When ZrRu7 (space group Fm-3m) is calculated with DFT (r2SCAN), the DOS near EF (about ±0.2 eV) is 0.971 states/eV per atom, the G_VRH is 142.0 GPa, the Young's modulus E in the Hill approximation is 365.4 GPa, the c11 is 405.2 GPa, the c12 is 225.9 GPa and the c44 is 193.2 GPa.
We ran DFT (LDA) on Ag7AuGa2Sb (space group Cm) and found that its computed band-gap energy is 0.00 eV.